Calculated properties

SevenNet-0+D3(BJ) (machine-learned potential) predicts that Pb$_{2}$ZrTiO$_{6}$ in P4/mcc has a formation enthalpy of -2.4 eV atom⁻¹. r2SCAN meta-GGA predicts that RbNaCuBr$_{4}$ in I$\bar{4}$m2 has a formation enthalpy of -1.2 eV atom⁻¹. GGA-PBEsol predicts that ScYAl$_{2}$O$_{6}$ in P$\bar{3}$m1 has a formation enthalpy of -3.3 eV atom⁻¹. SevenNet-l3i5 (machine-learned potential) predicts that Ta$_{2}$WC$_{3}$ in C2/m has a formation enthalpy of -0.4 eV atom⁻¹. MACE-MPA-0 (machine-learned potential) gives LaGe in Cmcm a formation enthalpy of -0.5 eV atom⁻¹. GGA-PBEsol gives ScCuSTe in Pmm2 a formation enthalpy of -1.0 eV atom⁻¹. GGA-PBE predicts that CdMg$_{2}$Sb$_{2}$ in P$\bar{3}$m1 has a formation enthalpy of -0.2 eV atom⁻¹. SevenNet-0 (machine-learned potential) gives In2GaAlN4 in Aem2 a formation enthalpy of -0.4 eV atom⁻¹. GGA-PBE predicts that HfZrTi$_{2}$O$_{8}$ in P422 has a formation enthalpy of -3.2 eV atom⁻¹. DFT-LDA predicts that Sn$_{5}$SbAs$_{6}$ in Cm (remark: doubtful: it includes the strain energy of another functional's geometry) has a formation enthalpy of 0.0 eV atom⁻¹. DFT-LDA gives Ga3PSb2 in Imm2 a formation enthalpy of -0.2 eV atom⁻¹. GGA-PBEsol predicts that MgCo$_{6}$Ga$_{6}$ in P6/mmm has a formation enthalpy of -0.2 eV atom⁻¹. DFT-LDA gives GeSn$_{9}$ in R3m a formation enthalpy of 0.0 eV atom⁻¹. PW91 gives Hf$_{3}$Si$_{3}$As$_{8}$ in Imm2 (remark: doubtful: it includes the strain energy of another functional's geometry) a formation enthalpy of -0.2 eV atom⁻¹. SevenNet-0 (machine-learned potential) gives LiScN2O7 in No. 5 a formation enthalpy of -1.0 eV atom⁻¹. SevenNet-0 (machine-learned potential) predicts that La2PtSnO6 in R-3 has a formation enthalpy of -2.2 eV atom⁻¹.